Computed values

* trigonal Al3As2Sb (P3m1, #156), +0.5% biaxial strain in the (0001) plane: DFT-LDA volume 24.5 Å³/atom
* tetragonal ScAlN2 (P4/mmm, #123), +1.6% biaxial strain in the (110) plane: GW (G0W0 from PBEsol) calculated smallest direct gap 1.855 eV
* orthorhombic TlCdVO4 (Cmcm, #63): r2SCAN meta-GGA largest spin moment on one atom 0.000 μB
* monoclinic Na2VAlO4 (C2/m, #12), spins alternating (110) planes: DFT (PBE) density 3.810 g/cm³, mean distance to the nearest neighbour 2.073 Å
* trigonal W2MoO9 (P-3m1, #164), +1.5% biaxial strain in the (0001) plane: DFT (PBEsol) lattice constant a 5.449 Å, lattice constant c 6.457 Å, density 6.076 g/cm³, mean distance to the nearest neighbour 1.904 Å, shortest distance from Mo to its first shell of neighbours 1.901 Å, longest distance from Mo to its first shell of neighbours 1.901 Å
* cubic K3W4O12 (Im-3m, #229): DFT (PBE) volume 12.8 Å³/atom
* ZrTaNb5N7 (Cm): DFT (PBEsol) volume 10.7 Å³/atom
* cubic LiIn (Pm-3m, #221): LAK (remark: doubtful: it includes the strain energy of another functional's geometry) formation energy -0.31 eV/atom
* monoclinic MnFe2Co (P2/m, #10): DFT (PBE) lattice constant a 2.460 Å, lattice constant b 4.001 Å, lattice constant c 4.702 Å, density 8.225 g/cm³, mean distance to the nearest neighbour 2.443 Å, β of the conventional cell 100.2 °
* tetragonal La2NiSnO6 (P4/mmm, #123): AM05 (remark: doubtful) largest spin moment on one atom 0.340 μB
* tetragonal WReO6 (P4/mmm, #123): revPBE density of states within about 0.2 eV of the Fermi level 0.168 states/eV per atom, shear modulus (Hill average) 125.8 GPa, Young's modulus (Hill average) 321.5 GPa, elastic constant C11 633.6 GPa, elastic constant C12 45.95 GPa, elastic constant C13 47.17 GPa
* rhombohedral BaAl2HfO6 (R32, #155), on the lattice of BaAl2TiO6: r2SCAN meta-GGA mean distance to the nearest neighbour 1.987 Å, mean distance from the Hf site to its 3 nearest neighbours 2.040 Å
* SrCd2As2 (P-3m1): DFT (PBEsol) lowest optical phonon at the zone centre (negative if imaginary) 61.63 cm⁻¹
* hexagonal YPt5 (P6/mmm, #191): DFT (PBEsol) lattice constant a 5.275 Å, lattice constant c 4.407 Å, density 16.64 g/cm³, mean distance to the nearest neighbour 2.719 Å
* MgO (Fm-3m): WC (remark: doubtful: it includes the strain energy of another functional's geometry) energy relative to the R-3m structure -59.62 meV/atom
* tetragonal Mg2ScPO2 (I4/mmm, #139): DFT-LDA (remark: doubtful: it includes the strain energy of another functional's geometry) formation energy -2.25 eV/atom
* orthorhombic LaAlO3 (Imma, #74): r2SCAN meta-GGA (remark: doubtful: it includes the strain energy of another functional's geometry) formation energy -3.69 eV/atom; vs expt.: LaAlO3 (perovskite, R-3c): formation enthalpy = -1801.6 kJ/mol (298 K)
* orthorhombic Sn5ZnP2BiAs (Amm2, #38): DFT (PBE) density of states within about 0.2 eV of the Fermi level 0.406 states/eV per atom
* monoclinic YScTa2O8 (P2, #3), +2% uniaxial strain along [010]: rVV10 (remark: doubtful: it includes the strain energy of another functional's geometry) energy relative to the unstrained cell -2.073 meV/atom
* orthorhombic Ag5PS4Cl2 (Amm2, #38): LAK formation energy -0.55 eV/atom
* tetragonal Hf2ZrTiO8 (P-4m2, #115), at 1.5 GPa: DFT (PBE) volume 11.0 Å³/atom
* trigonal Ga3Al3AsSb5 (P3m1, #156): DFT-LDA calculated band gap 0.00 eV
* rhombohedral Mn2Te3 (R-3c, #167), -1.6% biaxial strain in the (0001) plane: DFT (PBEsol) density of states within about 0.2 eV of the Fermi level 0.736 states/eV per atom, largest spin moment on one atom 2.638 μB, energy relative to the unstrained cell 2.745 meV/atom, mean in-plane stress, positive in tension -1.312 GPa
* Bi2Sb2Te3Se3, ultrathin sheet, -0.8% biaxial strain in its plane: PET-OMat-S (machine-learned potential) energy relative to the unstrained cell 0.802 meV/atom, mean in-plane stress, positive in tension -0.516 N/m